Calculated properties

crystal  symmetry  case  method  remark  result
Al (aluminium)  Fm-3m, cubic  helium at an interstitial site, another low site, He next to 4 Al, 1.72 Å from the nearest ideal Al site  r²SCAN+rVV10 on rescaled r²SCAN geometries  not checked against measurements  relative energy E_rel with respect to the site most favoured by r2SCAN (He with 6 neighbouring Al, no zero-point correction) 0.11 eV
TaN (tantalum(III) nitride)  P-62m, hexagonal  helium at an interstitial site, another low site, He next to 1 Ta and 3 N, 1.57 Å from the nearest ideal Ta site  RPBE on rescaled r²SCAN geometries  not checked against measurements  energy relative to the most stable r2SCAN site (He with 4 Ta and 6 N neighbors) excluding zero-point energy -0.01 eV
RhAl (rhodium aluminide)  Pm-3m, cubic  helium at an interstitial site, another low site, He next to 1 Al, 1.05 Å from the nearest ideal Al site  r²SCAN  not checked against measurements  energy relative to the most stable r2SCAN site (He with 1 Al and 1 Rh neighbors) excluding zero-point energy 0.02 eV
MoN (molybdenum mononitride)  Pnma, orthorhombic  bromine at an interstitial site, another low site, Br takes a site of N and pushes that atom out, Br next to 6 Mo and 9 N, host N displaced off the lattice sites, 0.12 Å from the nearest ideal N site  r²SCAN  not checked against measurements; the small cell strains the interstitial, raising its energy  energy relative to the most stable r2SCAN site (Br with 6 Mo and 8 N neighbors, host N displaced off the lattice sites) excluding zero-point energy 0.17 eV
Co (cobalt metal)  P63/mmc, hexagonal  fluorine at an interstitial site, ferromagnetic, another low site, F next to 4 Co, 1.49 Å from the nearest ideal Co site  r²SCAN on rescaled RPBE geometries  not checked against measurements; this functional tends to overestimate metals' moments  relative site energy vs. the most stable RPBE site, F next to 6 Co, ZPE not included -0.02 eV
W  Pm-3n  interstitial He, another low site, He next to 4 W, 1.79 Å from the nearest ideal W site  r²SCAN+rVV10 on rescaled r²SCAN geometries  not checked against measurements  relative energy E_rel with respect to the site most favoured by r2SCAN (He with 4 neighbouring W, no zero-point correction) 0.08 eV
IrSi (iridium monosilicide)  Pnma, orthorhombic  bromine at an interstitial site, another low site, Br next to 4 Ir and 5 Si, host Si/Ir displaced off the lattice sites, 1.07 Å from the nearest ideal Ir site  RPBE on rescaled r²SCAN geometries  not checked against measurements; the lowest interstitial has a host atom off its site, which may take a high barrier to reach; the small cell strains the interstitial, raising its energy  energy relative to the most stable r2SCAN site (Br with 6 Ir and 3 Si neighbors, host Si displaced off the lattice sites) excluding zero-point energy -0.14 eV
Nb2N (niobium subnitride)  P-31m, trigonal  fluorine at an interstitial site, another low site, F next to 6 Nb and 2 N, 2.17 Å from the nearest ideal Nb site  RPBE on rescaled r²SCAN geometries  not checked against measurements  energy relative to the most stable r2SCAN site (F with 4 Nb and 3 N neighbors) excluding zero-point energy 0.17 eV
VSi2  P6222  interstitial He, another low site, He next to 2 V and 2 Si, 1.50 Å from the nearest ideal Si site  PBEsol on rescaled r²SCAN geometries  not checked against measurements  energy relative to the most stable r2SCAN site (He with 1 V and 2 Si neighbors) excluding zero-point energy 0.08 eV
RuO2 (ruthenia)  P42/mnm, tetragonal  fluorine at an interstitial site, another low site, F next to 1 Ru and 6 O, 1.47 Å from the nearest ideal O site  r²SCAN  not checked against measurements; run without spin, though r2SCAN would give the crystal moments  energy relative to the most stable r2SCAN site (F with 3 Ru and 4 O neighbors, host O displaced off the lattice sites) excluding zero-point energy 0.15 eV
TiSi2 (titanium disilicide)  Cmcm, orthorhombic  sulfur at an interstitial site, another low site, S next to 3 Si and 2 Ti, 1.36 Å from the nearest ideal Si site  r²SCAN+rVV10 on rescaled r²SCAN geometries  not checked against measurements  energy relative to the most stable r2SCAN site (S with 3 Si and 2 Ti neighbors) excluding zero-point energy 0.00 eV
NiSi (nickel monosilicide)  Pnma, orthorhombic  carbon at an interstitial site, another low site, C next to 4 Si and 2 Ni, host Ni displaced off the lattice sites, 0.78 Å from the nearest ideal Ni site  PBEsol on rescaled r²SCAN geometries  not checked against measurements  energy relative to the most stable r2SCAN site (C with 3 Si and 3 Ni neighbors) excluding zero-point energy 0.11 eV
Ni2Al3  P-3m1, trigonal  boron at an interstitial site, another low site, B takes a site of Ni and pushes that atom out, B next to 8 Al and 3 Ni, host Ni displaced off the lattice sites, 0.23 Å from the nearest ideal Ni site  r²SCAN  not checked against measurements; the lowest interstitial has a host atom off its site, which may take a high barrier to reach  energy relative to the most stable r2SCAN site (B with 8 Al and 3 Ni neighbors, host Ni displaced off the lattice sites) excluding zero-point energy 0.07 eV